1. an isolated pair of neutral Ni and Se atoms, lowest electronic state found: scalar-relativistic r2SCAN HOMO energy at 1.2 Å -5.59 eV, HOMO energy at 1.3 Å -5.81 eV, HOMO energy at 1.4 Å -5.77 eV, HOMO energy at 1.5 Å -5.75 eV, HOMO energy at 1.6 Å -5.77 eV, HOMO energy at 1.8 Å -5.57 eV
2. Ne + Fe system (two neutral atoms in free space), lowest electronic state found: scalar-relativistic r2SCAN HOMO energy at 0.45 Å -5.64 eV, HOMO energy at 0.5 Å -5.47 eV, HOMO energy at 0.6 Å -5.15 eV, HOMO energy at 0.7 Å -4.80 eV, HOMO energy at 0.8 Å -4.58 eV, HOMO energy at 0.9 Å -4.50 eV
3. Fe + Rh system (two neutral atoms in free space), lowest electronic state found: scalar-relativistic r2SCAN HOMO energy at 2 Å -4.35 eV
4. an isolated pair of neutral He and Cr atoms, lowest electronic state found: scalar-relativistic r2SCAN HOMO energy at 0.25 Å -3.36 eV, HOMO energy at 0.3 Å -3.22 eV, HOMO energy at 0.35 Å -3.11 eV, HOMO energy at 0.4 Å -2.98 eV, HOMO energy at 0.45 Å -5.07 eV, HOMO energy at 0.5 Å -5.18 eV
5. N + Br system (two neutral atoms in free space), lowest electronic state found: scalar-relativistic r2SCAN HOMO energy at 0.125 Å -3.57 eV, HOMO energy at 0.15 Å -3.52 eV, HOMO energy at 0.2 Å -2.81 eV, HOMO energy at 0.25 Å -3.11 eV, HOMO energy at 0.3 Å -3.66 eV, HOMO energy at 0.35 Å -4.09 eV
6. an isolated pair of neutral Cr and Mo atoms, lowest electronic state found: scalar-relativistic r2SCAN HOMO energy at 1.2 Å -3.81 eV, HOMO energy at 1.3 Å -3.91 eV, HOMO energy at 1.4 Å -4.04 eV, HOMO energy at 1.5 Å -4.19 eV, HOMO energy at 1.6 Å -4.35 eV, HOMO energy at 1.8 Å -4.62 eV
7. Rb + Tc system (two neutral atoms in free space), lowest electronic state found: scalar-relativistic r2SCAN HOMO energy at 0.3 Å -4.49 eV, HOMO energy at 0.4 Å -1.18 eV, HOMO energy at 0.45 Å -5.60 eV, HOMO energy at 0.5 Å -6.32 eV, HOMO energy at 0.6 Å -5.87 eV, HOMO energy at 0.7 Å -6.08 eV
8. an isolated pair of neutral Cu and Tc atoms, lowest electronic state found: scalar-relativistic r2SCAN HOMO energy at 0.3 Å -3.16 eV, HOMO energy at 0.35 Å -4.20 eV, HOMO energy at 0.4 Å -3.96 eV, HOMO energy at 0.45 Å -4.26 eV, HOMO energy at 0.5 Å -4.42 eV, HOMO energy at 0.6 Å -4.64 eV